Crystal, Space group, Case, lab value, Functional, Remark, Result
Ba3HfTi2O9, Cmmm, -2% [100] uniaxial strain, -, GGA-PBE, -, volume per atom 13.5 Å3/atom
CaFe2PAs, I4mm, -1% [100] uniaxial strain, -, GGA-PBEsol, -, lattice parameter c 10.03 Å; mass density 5.752 g/cm3; average nearest-neighbor distance ⟨d_NN⟩ 2.372 Å; shortest P–neighbor distance in the first coordination shell 2.172 Å; longest P bond length in the first coordination shell 2.183 Å; ⟨ε_⊥⟩ 0.317 %
Ga3P2As, Imm2, -, -, GGA-PBEsol, -, transverse sound velocity v_t of the polycrystalline aggregate 3.296 km s⁻¹; Debye temperature Θ_D from the average sound velocity 395.1 K
AlB3P4, P-6m2, -, -, PBE+D3(BJ), -, volume per atom 18.0 Å3/atom
InAl3N4, Pm, -, -, SCAN, -, directional harmonic mean hole mass ⟨1/m_h*⟩⁻¹ 0.754 m₀
lanthanum yttriate, P21/m, -, -, PW91, doubtful: it includes the strain energy of another functional's geometry, enthalpy of formation -3.59 eV atom⁻¹
Pd2Si, P-62m, -, "band gap 0 eV (a metal, no gap)", LAK, -, calculated band gap 0.00 eV
Sr2ZrRuO6, C2/m, "uniaxial ε_[001] = -2.4%, ε_⊥ = 0", -, SevenNet-0 (machine-learned potential), -, strain energy per atom 6.538 meV atom⁻¹; tension-positive uniaxial stress -6.589 GPa